DFT results

PBEsol gives Ir₂CuAl₄ (R3̄m) (biaxially strained by +1.5% in the (0001) plane) a calculated band-gap energy of 0.00 eV.